First-principles data

Pt5Cu in P-62m, +3.6% shear strain between [0001] and [1-100]
functional: r²SCAN+SOC
N(E) within ~0.2 eV of EF: 1.468 states/eV per atom

monoclinic Ag2 Bi2 S5 Se1 in Cm, monoclinic, external pressure of 3 GPa
functional: hybrid DFT (HSE06)
calculated energy gap: 0.00 eV